Computed values

Compound	Space group	System	Theory	Remark	Result
amorphous Ga-Zn-O with Ga:Zn = 1:5	-	Zn atom (bonded to 4 O; 2.92 Å from the defect) at an O vacancy (charge 0; the missing O was bonded to 4 Zn; nearest metals Zn at 1.3 Å, Zn at 1.7 Å, Zn at 1.8 Å, Zn at 2.9 Å and Zn at 3.5 Å)	HSE06 on r2SCAN geometries	such values missed their lab check; a learned potential made the glass	⁶⁷Zn quadrupole coupling constant (C_Q) 23.9 MHz
reaction cyclo[C(CH2)CCHCHCH]* → cyclo[C(CH)CCHCHCH]* + H* on Si-terminated PtSi(011) (axes b < a < c) precovered with 15.8 Si per nm²	-	periodic surface cell of 1.58 square nanometres	harmonic transition-state theory on RPBE//rev-vdW-DF2	the surface itself rearranges; the layer rearranges into a higher form than its reference, and a lower one may exist; the search may have missed a lower arrangement of the layer	log10(kf/s⁻¹) at 200 °C -2.4; log10(kf/s⁻¹) at 300 °C 0.3; log10(kf/s⁻¹) at 400 °C 2.2
protonolysis reaction In(OH)₂F(g) + H₂O(g) → In(OH)₃(g) + HF(g)	-	-	ωB97X-D3(BJ)	-	bond length r(In–F) (reactant 1, reacting bond) 1.95 Å; Mayer bond order of the reacting In-F bond in the first reactant 0.83; first reactant's Hirshfeld charge on indium 0.88 e; separation between the H and O atoms of the second reactant's reacting bond 0.96 Å; BO_Mayer(H–O) of the reacting bond in reactant 2 1.00
Ir(111), with a quarter layer of O in fcc hollows (2×2)	-	surface Ir atom (bonded to 9 Ir, and to F of the adsorbate; 1.3 Å below the adsorbate-free surface's top heavy atom) beside intact adsorbed SiMe3F, coverage 0.98 per nm²	r2SCAN ΔSCF on r2SCAN+rVV10 geometries	its lab check passed, but had no case like this	EB(Ir 4f7/2) (EF = 0, calibrated to one experimental line) 60.27 eV; binding energy offset of the iridium 4f7/2 photoemission peak from the substrate's own peak -0.54 eV; Ir 4f7/2 BE shift from the substrate line (initial-state part only) -0.51 eV; final-state (screening) contribution to the Ir 4f7/2 binding energy shift from the substrate line -0.03 eV
tetragonal CuAl₂	I4/mcm	unsupported 1.1-nm-thick nanosheet with (100) faces, made, 11 atomic layers, Al termination on both faces, as-cut d12 = 1.09 Å to the subsurface Al layer, ordered Cl overlayer on the top face, coverage 3.5 atoms nm⁻², T = 300 K, I ∥ [010]	r2SCAN meta-GGA	not checked against measurements; partly reconstructed from the ideal cut	ballistic conductance per unit width 9.98 G₀/nm; ballistic conductance per unit cross-sectional area 0.704 ×10¹⁵ S/m²; per-area ballistic conductance ratio (G/A)/(G/A)_bulk 0.758; σ/σ_bulk (same constant τ) 0.584; ballistic conductance ratio G/G_clean (same crystallographic direction) 0.857
clean α-Al₂O₃(0001) slab	-	W atom (in F4W; bonded to 4 F, and to 3 O of the surface) of the adsorbed product of the step WF5* → WF4* + F* (earlier: WF6 dissociates at its bond to F), at a coverage of 0.73/nm²	PBEsol ΔSCF on r2SCAN+rVV10 geometries	its lab check passed, but had no case like this; its calibration, in a metal, may not carry over; the product may have lower forms; less sure, as electrons probably drifted into a level that the hole pulls down; functionals disagree widely; less sure for a transition metal in a compound	W 4f7/2 binding energy (referenced to the vacuum level of the adsorbate-free surface, calibrated to one measured line) 41.55 eV
zinc-blende GaP	-	vacancy-zinc pair (V_P–Zn_Ga), global-minimum configuration found for each charge state	r2SCAN meta-GGA	not checked against measurements	defect relaxation volume in charge state -1 at EF = E_VBM -13.0 Å^3; relaxation volume of the defect with charge -1, electron chemical potential at the CBM -9.9 Å^3; min. slope of formation energy vs. (001) biaxial tensile strain across orientational variants of the defect, q = -1, EF = VBM 48 meV/%; (dE_f/dε_∥)_max over orientations, (001) biaxial strain, tension positive, q = -1, EF = E_VBM 150 meV/%; dE_f/dε for uniaxial stress ∥ [110] (ε > 0 in tension, q = -1, EF = E_VBM, min. over orientations) 12 meV/%; max ∂E_form/∂ε for [110] uniaxial stress, tension positive, maximum taken over orientations, charge state q = -1, εF = VBM 128 meV/%
amorphous Ga-Zn-O with Ga:Zn = 2:1	-	Zn atom (neighbours O at 1.91, 1.97, 2.01 and 2.12 Å; nearest metal Ga at 3.08 Å), melt-quench model no. 5, without defects	r2SCAN ΔSCF	not checked against measurements; a learned potential made the glass	ΔBE(Zn 2p) relative to the Zn mean in the defect-free film -0.18 eV